Within r²SCAN+rVV10, the reaction GeH4(g) → GeH3* + H* (dissociative adsorption; GeH3 goes to the C atom and H to the Si atom) at an atom of a step's edge and a top atom bonded to it (bare Si and bare C) on bilayer-stepped 4H-SiC(000-1), otherwise H-saturated (lateral cell area of 2.62 nm²) is found to have a QTAIM (Bader) charge of the reacting C atom at the transition state of -2.76 e, a QTAIM (Bader) charge of the reacting Si atom at the transition state of 2.84 e, a QTAIM (Bader) charge of the reacting Ge atom at the transition state of 1.41 e and a QTAIM (Bader) charge of the reacting H atom at the transition state of -0.57 e.